DFT results

Within r2SCAN+U+rVV10, TlFeF4 (space group P4/mbm) is found to have a computed band gap of 3.26 eV.
Within hybrid DFT (HSE06), SbIF8 (space group P-1) is found to have a computed band gap of 3.90 eV.
Within DFT (r2SCAN), AsSeI (space group P3m1, #156) is found to have a computed band gap of 1.45 eV.
Within hybrid DFT (HSE06), SrHgC2O6 (space group P21/c, #14) is found to have a computed band gap of 4.74 eV.
As measured, VO2 (monoclinic M1, P21/c) has an optical gap of 0.6 eV. vanadium dioxide(R) was studied in hybrid DFT (HSE06), where its computed band gap equals 1.85 eV.
Experiment gives PbSe (phase not stated) a band gap of 0.27 eV (300 K, at L point). Within r2SCAN+rVV10, lead selenide (PbSe) (space group P63/mmc, #194) is found to have a computed band gap of 0.29 eV.
Within hybrid DFT (HSE06), AgNaS (space group Fddd, #70) is found to have a computed band gap of 3.04 eV.
BeLiH3 (space group P21, #4) was studied in DFT (r2SCAN), where its computed band gap equals 5.25 eV.
Within DFT-PBE, Sc2CF2 MXene (space group P-3m1, #164) is found to have a computed band gap of 1.02 eV.
Within hybrid DFT (HSE06), SnCdCa (space group Pnma, #62) is found to have a computed band gap of 0.00 eV.
Within GW (G0W0@r2SCAN), thorium tritelluride (ThTe3) (space group P21/m, #11) (start: r²SCAN) is found to have a computed band gap of 1.27 eV.
Within DFT (r2SCAN), SnTi5 (space group Cmmm, #65) is found to have a computed band gap of 0.00 eV.
Within hybrid DFT (HSE06), orthorhombic calcium metagermanate perovskite is found to have a computed band gap of 3.92 eV.
LuSrF5 (space group C2/c, #15) was studied in DFT-PBE, where its computed band gap equals 6.83 eV.
Within hybrid DFT (HSE06), PdCs3H5 (space group P4/mbm, #127) is found to have a computed band gap of 3.17 eV.
LiCsCl2 (space group P-4m2, #115) was studied in r2SCAN+rVV10, where its computed band gap equals 5.96 eV.